Computed values

Calculations on the gas-phase dissociative electron attachment e⁻ + Zr(NMe2)(OH)2 → Zr(NMe2)(OH) + OH⁻ with B2GP-PLYP-D3(BJ)//ωB97X-D3(BJ) (remark: not checked against measurements; a ground state's spin is unsure) yield a thermochemical reaction threshold ΔE(0 K) of 4.05 eV.

Calculations on the CH + H⁺ + 2e⁻ channel in the electron ionization of gas-phase CH2 with r2SCAN-D4//ωB97X-D3(BJ) (remark: not checked against measurements) yield a thermochemical reaction threshold ΔE(0 K) of 18.30 eV.

With CCSD(T)//ωB97X-D3(BJ), we obtain for the gas-phase dissociative electron attachment e⁻ + Ti(NEtMe) → Ti + NEtMe⁻ (remark: not checked against measurements; a ground state's spin is unsure) a thermochemical reaction threshold ΔE(0 K) of 2.20 eV.

Calculations on the gas-phase dissociative electron attachment e⁻ + Ti(OEt) → Ti + OEt⁻ with B2GP-PLYP-D3(BJ)//ωB97X-D3(BJ) (remark: not checked against measurements; a ground state's spin is unsure) yield a thermochemical reaction threshold ΔE(0 K) of 2.23 eV.

Calculations on the dissociative attachment process e + RuH(PF3)4 → H⁻ + Ru(PF3)4 in the gas phase with PBE0-D3(BJ)//ωB97X-D3(BJ) (remark: not checked against measurements) yield a thermochemical reaction threshold ΔE(0 K) of 2.15 eV.

With r2SCAN-D4//ωB97X-D3(BJ), we obtain for the dissociative attachment process e + ClNO → Cl⁻ + NO in the gas phase (remark: not checked against measurements) a thermochemical reaction threshold ΔE(0 K) of -1.67 eV.

Calculations on the gas-phase dissociative ionization e⁻ + Co(allyl)(CO)2 → Co(CO)2 + allyl⁺ + 2 e⁻ with ωB97M-V//ωB97X-D3(BJ) (remark: not checked against measurements) yield a thermochemical reaction threshold ΔE(0 K) of 10.39 eV.

With B2GP-PLYP-D3(BJ)//ωB97X-D3(BJ), we obtain for the gas-phase dissociative electron attachment e⁻ + SiMe2(OSiMe3)2 → (CH3)2SiOSi(CH3)2OSi(CH3)3⁻ (rearranged) + CH3 (parent molecule: octamethyltrisiloxane) (remark: not checked against measurements) a thermochemical reaction threshold ΔE(0 K) of 2.92 eV.